Computed values

When a surface W atom (bonded to 10 W, and to C of the adsorbate; level with the adsorbate-free surface's top heavy atom) beside intact adsorbed CF3COOH on bare W(110) (coverage 0.88 per nm²) is calculated with PBEsol ΔSCF on r²SCAN+rVV10 geometries (remark: its lab check passed, but had no case like this), the W 4f7/2 BE (vs. EF, one-point calibration to experiment) is 31.09 eV and the W 4f7/2 core-level shift with respect to the substrate line is -0.30 eV.